{"compound": "ordered In₀.₅Ga₀.₅As", "system": "As recoil, zinc blende, CuAu-type order, NN shell 2 Ga + 2 In, N = 144 atoms, 0 K, recoil direction d = [1, -0.03, 0.14] at 47° to the nearest bond, impact parameter 1.8 Å w.r.t. the Ga atom 4.5 Å ahead, one trajectory, E_recoil = 11.9 eV", "method": "r2SCAN molecular dynamics", "minimum Ga–In pair separation r_min attained in the simulation box [Å]": 2.59, "d_min(In–In) reached in the cell [Å]": 2.91}